Crystal  Symmetry  Case  Functional  Remark  Result
monoclinic Sc2Cu2Zn3  C2/m  -  DFT (PBEsol)  -  DOS near E_F (about ±0.2 eV) 0.597 states/eV per atom; G_Hill 44.44 GPa; isotropic Young's modulus in the Voigt–Reuss–Hill (VRH) scheme 116.5 GPa; Hill-averaged Poisson ratio 0.310; longitudinal acoustic velocity (polycrystalline average) 5.039 km/s; transverse wave speed c_T in a polycrystalline solid 2.643 km/s
tetragonal ScPd9Ag2  P4/mmm  neutral antisite Sc on the Pd sublattice (site 3 of 4), periodic cell with 24 atoms  DFT (r2SCAN)  -  mean outward displacement of first-shell atoms from the defect site -0.013 Å; maximum host-atom displacement 0.043 Å
Mg2Zn2Al  -  (100) film, ~13 Å thick, indexed on the ordered crystal's axes, outermost Mg replaced by In  DFT (PBEsol)  -  avg. NN distance r_NN 2.633 Å; out-of-plane distance between the outermost atoms 11.98 Å; first-neighbor distance from a substitutional site to the film's host atoms 2.876 Å
Al2BNAsP  Cm  -  DFT (LDA)  doubtful: it includes the strain energy of another functional's geometry  ΔE_mix vs. Cm Al2BNP2 and Cm Al2BNAs2 -3.628 meV per atom